LaNbSe$_4$ (space group I4$_1$/a), -2% biaxial strain in the (001) plane by PET-MAD-S 1.6 (machine-learned potential) => volume 28.1 Å³/atom
ordered Cd$_{0.625}$Zn$_{0.375}$Te (space group Cm) by PET-OMAD-S (machine-learned potential) => volume 31.8 Å³/atom
BaSrIrO$_4$ (space group I4mm) by PBEsol => volume 14.5 Å³/atom
CsCrOF$_3$ (space group Pbam) by PBE+U => volume 17.9 Å³/atom
ordered Ge$_{0.75}$Si$_{0.25}$O$_2$ (space group P2), -2.25% biaxial strain in the (100) plane by rigid-ion Morse (force field) => volume 8.9 Å³/atom
NbMo$_2$WSe$_8$ (space group Pmm2), +1.5% biaxial strain in the (010) plane by r2SCAN+D3(BJ) => volume 21.3 Å³/atom
Mg$_2$SnSiO$_6$ (space group R3) by SevenNet-0 (machine-learned potential) => volume 10.4 Å³/atom
BiMn$_2$ScO$_6$ (space group R3) by MACE-MPA-0 (machine-learned potential) => volume 12.3 Å³/atom